First-principles data

Calculations on the initial uptake of (1,3-cyclohexadiene)(p-cymene)ruthenium after the inhibitor (dimethylamino)trimethylsilane (100 Pa; a full layer wherever it stays) on bare Ru(0001) versus methylated amorphous SiO₂ (a model of SiOCH), with 2.8 Si-CH₃ and 1.4 OH per nm² (precursor supplied at 10 Pa) with transition-state theory on optB88-vdW//r2SCAN+rVV10 (no better than guessing on published processes) (remark: r2SCAN+rVV10 missed its lab check on sticking probabilities; first steps on ideal surfaces, not a film's selectivity; one patch of a glass that a learned potential made; the slab may have a lower form; this approach missed its lab check on selectivity; uptake on Ru(0001) is rough; uptake on SiOCH is rough) yield a log10 of the uptake rate on Ru(0001) over that on SiOCH (150 °C) of -3.2.